Calculations on neutral Al on the Ga site (Al(Ga)) (site 3 of 3) in monoclinic Al2Ga3N5 in Cm (30-atom cell, chemical potentials of the pure elements) with r²SCAN (remark: doubtful: it includes the strain energy of another functional's geometry) yield a formation energy of -1.99 eV.
Calculations on Sn on the Ge site (Sn(Ge)) in tetragonal Hf3Ge2 in P4/mbm (1 out of 12) with PBE (remark: doubtful: it includes the strain energy of another functional's geometry) yield a substitutional energy of 1.23 eV.
Calculations on monoclinic Ga3PAs2 in Cm with PET-OMAD-S (machine-learned potential) yield a formation energy from the elements of -0.33 eV per atom.
With LAK, we obtain for a neutral Li interstitial in MnO in R-3m (28-atom cell, O-rich) (remark: doubtful: it includes the strain energy of another functional's geometry) a formation energy of 4.43 eV.
Calculations on Mo on the Ta site (Mo(Ta)) in rhombohedral NbTaLi2O6 in R3 (1 out of 4) with HSE06 (remark: doubtful) yield a total magnetic moment per cell of 1 μB and a largest local spin magnetic moment μ_spin of 0.451 μB.
With PBEsol, we obtain for a (001)-oriented film of In (thickness ≈ 7 Å, Fe substituted for the outermost In) (remark: doubtful) a mean density of states in a window of roughly ±0.2 eV centred on EF of 0.906 states/eV per atom.
Calculations on a (11-20) slab of rhombohedral NiTiSi4 in R-3m (7.3 Å slab) with RPBE yield a workfunction of 4.29 eV.
Calculations on monoclinic Zn3Mg5S6SeTe in Cm with PBE yield an average volume per atom of 24.1 A^3/atom.
With PBEsol, we obtain for a (11-20) slab of rhombohedral IrPt in R-3m (9.6 Å slab) a surface energy of 2.72 J/m2.
Calculations on a (11-20) slab of trigonal In3P2As in P3m1 (8.4 Å slab) with PET-OMat-S (machine-learned potential) yield a surface energy of 0.51 J/m2.
With SevenNet-l3i5 (machine-learned potential), we obtain for orthorhombic Co2Hf3Ge3 in Cmcm a formation energy from the elements of -0.68 eV per atom.
With PET-MAD-S 1.6+D3(BJ) (machine-learned potential), we obtain for a two-dimensional (2D) nanosheet of rhombohedral GaTlGe2Te2 in R3m (1L) a formation energy from the elements of -0.12 eV per atom.